Within PBEsol ΔSCF on r2SCAN geometries, a Zr atom (bonded to 8 O at 2.10 to 2.53 Å; 3.2 Å from the defect's centre; 3.0 Å into the monoclinic ZrO2(010) from the electrode's outer plane) at H on O's site (2.0 Å into the monoclinic ZrO2(010) from the electrode's outer plane) in a stack of MIM structure with a monoclinic ZrO₂(010) dielectric, TiN(001) electrodes and 5.5 × 10¹⁴ cm⁻² of excess O (remark: atoms' shifts narrowly missed their lab check; one small model of the interface; includes a wider rearrangement of the stack; atoms move off their sites; a final state screened by an electron from the metal, up to 1 eV under the poorly screened one; the oxide's binding energies are probably too high) is found to have a difference of the Zr 3d binding energy from that of gaseous ZrF4 (the solid's counted from the Fermi level, and the gas's from the vacuum level) of -8.79 eV.

A Zr atom (bonded to 8 O at 2.01 to 2.54 Å; 2.7 Å into the orthorhombic Hf0.5Zr0.5O2 from the electrode's outer plane that the polarization points away from) in a stack of orthorhombic Hf₀.₅Zr₀.₅O₂ capacitor with TiN(111) electrodes and an excess of 5.6 oxygen atoms per nm² was studied in PBEsol ΔSCF on r2SCAN geometries (remark: atoms' shifts narrowly missed their lab check; one small model of the interface; the oxide has a head-to-head domain wall; a final state screened by an electron from the metal, up to 1 eV under the poorly screened one; the oxide's binding energies are probably too high), where its difference of the Zr 3d binding energy from that of gaseous ZrF4 (the solid's counted from the Fermi level, and the gas's from the vacuum level) equals -9.33 eV.

Within r2SCAN ΔSCF, the mean line of the regular Zr atoms 3 to 5.5 Å from the metal in the amorphous ZrO2 in a stack of Pt(111)/a-ZrO₂/Pt(111) (remark: one small model of the interface; the oxide's binding energies are probably too high) is found to have a difference of the Zr 3d binding energy from that of gaseous ZrF4 (the solid's counted from the Fermi level, and the gas's from the vacuum level) of -9.74 eV.

Within PBEsol ΔSCF on HSE06 geometries, the mean line of the regular Zr atoms inside the amorphous Hf0.5Zr0.5O2 in a stack of amorphous Hf₀.₅Zr₀.₅O₂/amorphous SiO₂ heterostructure (remark: one small model of the interface) is found to have a difference of the Zr 3d binding energy from that of gaseous ZrF4 (the solid's counted from the valence band maximum of amorphous Hf0.5Zr0.5O2, and the gas's from the vacuum level) of -10.84 eV.